First-principles data

## RuTaLiSi in F4̄3m
DFT (LDA) results
electron band mass: 0.33 mₑ

## Al₄GaP₄As in R3m, shear strain of +3.6% between the [0001] and [112̄0] directions
hybrid DFT (HSE06) results
electron band mass: 0.33 mₑ

## rock-salt NaCl, +2.25% biaxial strain in (110), no Poisson relaxation
DFT (LDA) results
electron band mass: 0.38 mₑ

## carbon monoxide in Pnma, pressurized to 2 GPa
HSE06+D3 results
electron band mass: 1.07 mₑ

## CTAS (Ca₃Al₃Si₂TaO₁₄)
DFT (r2SCAN) results
remark: doubtful
electron band mass: 2.29 mₑ

## SrNa₂Se₂ in P3̄m1, -2% isotropic strain within the (112̄0) plane
mTASK results
remark: doubtful
electron band mass: 0.67 mₑ

## TlNaKPO₄ in I4̄
HLE17 results
electron band mass: 0.99 mₑ

## AlYGeO₅ in Pbam, shear strain of +1.12% between the [100] and [001] directions
DFT (r2SCAN) results
electron band mass: 0.49 mₑ